At the LAK ΔSCF on r²SCAN geometries level, a Ga atom (with a share of the trapped electrons; neighbours O at 1.85, 1.96 and 2.06 Å; nearest metal Zn at 2.41 Å; 1.71 Å from the defect) at an O vacancy (charge 0; the missing O was bonded to 2 Ga and 1 Zn; nearest metals Ga at 1.7 Å, Ga at 1.8 Å, Zn at 1.9 Å, Zn at 2.9 Å and Zn at 3.6 Å) in amorphous InGaZnO<sub>4</sub> with a low mass density of 5.24 g cm⁻³ (remark: not checked against measurements; a learned potential made the glass) shows a Ga 2p XPS binding energy shift vs. the mean over Ga atoms in the defect-free film of -0.44 eV.